Calculated properties

| Compound | Symmetry | Case | Method | Ionization potential [eV] |
|---|---|---|---|---|
| AgInSiS4(100) slab | I-4 | - | r2SCAN | 6.57 |
| Cs2CuMnSe2S2(010) slab | Fdd2 | - | r2SCAN | 3.96 |
| Ca2MgCdS4(111) slab | P2/m | - | r2SCAN+rVV10 | 5.29 |
| KSrSiTe3(001) slab | Cmcm | - | r2SCAN | 3.24 |
| Rh2Ge3Te3(010) slab | Pca21 | - | r2SCAN+rVV10 | 4.90 |
| Fe2AlV3O12 | Cmcm | (010) surface | r2SCAN+U | 8.53 |
| TlScO2(0001) slab | R-3m | - | r2SCAN+rVV10 | 5.15 |
| Sc17Ti4Ta4C21(101) slab | P-1 | - | r2SCAN | 3.20 |